Calculations on the (1 0 0) face of ordered AlP0.4As0.6 in C2 (4.4 Å slab) with HISS+SOC yield a calculated E_g of 0.67 eV.
With optB86b-vdW, we obtain for the (10-10) face of Al3 Rh1 Sc3 Sn2 in P-62m (12.0 Å slab) a calculated E_g of 0.00 eV.
With MGGAC, we obtain for the (11-20) face of Cu1 Mg1 S2 in P3m1 (3.8 Å slab) a calculated E_g of 0.00 eV.
Calculations on the (1 0 0) face of Ca1 Cu4 Mg2 in I4/mcm (7.7 Å slab) with hybrid DFT (HSE06) yield a calculated E_g of 0.00 eV.
Calculations on the (101) surface of Hf2TiSi2 in P4/mbm (11.3 Å film) with hybrid DFT (HSE06) yield a calculated E_g of 0.00 eV.
Calculations on Ta5W in Cmmm with hybrid DFT (HSE06) yield a calculated E_g of 0.00 eV.
With hybrid DFT (HSE06), we obtain for the (010) surface of BaIn2Ga in Amm2 (12.6 Å film) a calculated E_g of 0.00 eV.
Calculations on Al3 Ba2 Ga1 O8 in P3 with M08-SO yield a calculated E_g of 7.32 eV.
Calculations on a thin (110)-oriented layer of Cu1 Sr2 (t ≈ 8 Å, outermost Cu atoms replaced with Au) with hybrid DFT (HSE06) yield a calculated E_g of 0.00 eV.
With HSEsol, we obtain for the (0001) face of B1 La2 Pd6 in R-3m (5.1 Å slab) a calculated E_g of 0.00 eV.
With HSE12+SOC, we obtain for Cs2 Pd1 S2 in Cmc2_1 a calculated E_g of 2.59 eV.
Calculations on the (1 0 0) face of Cu5 Pd1 in Cmmm (3.7 Å slab) with optB88-vdW yield a calculated E_g of 0.00 eV.
Calculations on a thin (10-10)-oriented layer of Ge1 Ni1 (t ≈ 10 Å, outermost Ni atoms replaced with Pd) with DFT (PBEsol) yield a calculated E_g of 0.00 eV.
With vdW-DF3-opt2, we obtain for the (1 1 0) face of La1 Ni3 Zn2 in Cmcm (18.4 Å slab) a calculated E_g of 0.00 eV.
Calculations on the (1 0 0) face of As1 Ga3 In2 Sb4 in Imm2 (8.7 Å slab) with HSE03 yield a calculated E_g of 1.01 eV.
With hybrid DFT (HSE06), we obtain for Cd1 Hg1 Pb2 Sn4 Te8 in Fmmm a calculated E_g of 0.00 eV.